| crystal | symmetry | system | method | remark | result |
|---|---|---|---|---|---|
| tetragonal AlPS2Se2 | P-4, no. 81 | - | PET-MAD-S 1.6+D3(BJ) (machine-learned potential) | - | formation energy from the elements -0.62 eV/atom |
| tetragonal FePt2Ni | P4/mmm, no. 123 | - | DFT (r2SCAN) | - | electronic DOS in a window of about ±0.4 eV centered on the Fermi energy 0.626 states/eV per atom; spin polarization around the Fermi energy -52.56 %; largest on-site spin moment 3.465 Bohr magnetons |
| monoclinic IrPtNi2GeSi3 | Pm, no. 6 | superlattice period 1 + 1 | DFT-PBE | doubtful: it includes the strain energy of another functional's geometry | formation energy from the elements -0.52 eV/atom |
| TaS2 | - | sheet | r2SCAN+D3(BJ) | - | formation energy from the elements -1.15 eV/atom |